Calculated properties

Formula; Space group; Case; Method; Remark; Result
C14 CaMg2; -; neutral Mg-on-Ca antisite, in the magnesium-rich limit, using a cell of 36 atoms; PET-OMAD-S (machine-learned potential); -; formation enthalpy 0.14 eV
trigonal WRe2; P-3m1; neutral W-on-Re antisite (next to 9 Re and 3 W), calculated in a cell of 24 atoms; DFT (PBEsol); -; "mean radial displacement of the defect's first coordination shell (positive outward) 0.015 angstrom; displacement d_max of the most displaced host atom 0.032 angstrom"
cubic Ca4Te3Se; Pm-3m; -; PET-MAD-S 1.6 (machine-learned potential); -; ΔE_f -2.01 eV per atom
InW; Pm-3m; -; DFT (PBEsol); doubtful: it includes the strain energy of another functional's geometry; enthalpy of mixing ΔH_mix with respect to pure Im-3m tungsten and Im-3m indium 919.1 meV atom⁻¹
D022 VAl3 (1 0 0) surface; -; 3.8 Å slab; DFT (r2SCAN); -; net magnetization 0.50 Bohr magnetons per atom
monoclinic Si2GeO6; C2; -; rigid-ion Morse (force field); -; atomic volume 13.7 Å³/atom
D019 ZrNi3; P63/mmc; neutral Ni vacancy, 24-atom cell, Ni-rich; DFT (r2SCAN); -; formation enthalpy 1.62 eV
MoSTe; R3m; -; DFT (PBE); -; theoretical bandgap energy 0.35 eV